Crystal; Symmetry; System; Functional; Remark; Si-29 contact hyperfine constant [MHz]; Axial spin-dipolar term b of the ²⁹Si A-tensor (A∥ = a_iso + 2b) [MHz]
zircon-type hafnium orthosilicate; -; vacancy on the O sublattice, charge -3, spin 1/2, about Cs symmetry, nucleus: Si with 3 O at 1.77 to 1.78 Å and 1 Hf at 2.53 Å, 2.53 Å from the atom with the most spin; hybrid DFT (HSE06); "the state is in doubt; the isotropic part lacks core polarization"; 41.0; -16.8
3C-silicon carbide; -; C self-interstitial, 3C polytype, charge 0, spin 1, about D2d symmetry, nucleus: Si with 4 C at 1.78 to 1.89 Å, 1.78 Å from the atom with the most spin, mean of 4 alike; r²SCAN on HSE06 geometries; the isotropic part lacks core polarization; -49.5; -4.01
c-silicon; -; vacancy–F complex (V_Si–F_i), charge -1, spin 1, about C3v symmetry, nucleus: Si with 4 Si at 2.36 to 2.37 Å, 3.91 Å from the atom with the most spin, mean of 6 alike; DD-PBE0 on HSE06 geometries; the isotropic part lacks core polarization; -11.5; -1.54
beta-silicon nitride; -; Zr substitutional on Si, charge -1, spin 1/2, about Cs symmetry, nucleus: Si with 4 N at 1.72 to 1.76 Å, 3.58 Å from the atom with the most spin, mean of 2 alike; DD-PBE0 on HSE06 geometries; the isotropic part lacks core polarization; -4.83; -0.47
α-quartz SiO2; P3221; vacancy of Si next to interstitial H, charge +1, spin 1, about C1 symmetry, nucleus: Si with 4 O at 1.58 to 1.69 Å, 3.9 Å from the atom with the most spin; hybrid DFT (HSE06); the isotropic part lacks core polarization; -0.01; -0.31
sinoite (disilicon dinitride oxide); -; vacancy on the N sublattice, charge 0, spin 1/2, about C1 symmetry, nucleus: Si with 1 O at 1.65 Å and 2 N at 1.77 Å, 2.77 Å from the atom with the most spin; PBEsol on HSE06 geometries; "a lower, rearranged state exists; the state is in doubt; the isotropic part lacks core polarization"; 17.3; -7.90